First-principles data

Q: What does RPBE//r2SCAN+rVV10 give for the etch step (*Ge)(*Si)(*SiH)SiF + HF(g) + H2O(g) → (*Ge)(*Si)SiF2 + *SiH2 + H2O(g) (HF breaking the Si-Si dimer bond, with H2O as the proton's relay; Ge in place of one of the site's Si neighbours) on Si(100)-(2×1), with one H on each dimer atom (1.18 nm² cell) (remark: not checked against measurements)?
A: The coadsorption energy of the two molecules before reaction (negative = bound) is -0.30 eV, the reaction energy ΔE = E(separated products) − E(separated reactants) is -0.97 eV, the reaction energy from the separated reactants to the adsorbed products, before desorption is -0.90 eV and the product desorption energy is -0.07 eV.